Simulation summary

Within SevenNet-l3i5+D3(BJ) (machine-learned potential), LuScO₂I₂ (P4mm) is found to have a lowest zone-centre optic mode frequency (negative when imaginary) of 18.26 cm^-1.
Cd₃BiO₈ (R-3m) was studied in MACE-MPA-0 (machine-learned potential), where its lowest zone-centre optic mode frequency (negative when imaginary) equals 35.58 cm^-1.
ZnTiCO (R3m) (+1.5% biaxial strain in the (10-10) plane) was studied in DFT-PBE, where its lowest zone-centre optic mode frequency (negative when imaginary) equals 133.1 cm^-1.
Within PET-OMAD-S (machine-learned potential), Ge₃Si₃N₈ (P-6) (+2% biaxial strain in the (0001) plane) is found to have a lowest zone-centre optic mode frequency (negative when imaginary) of 133.9 cm^-1.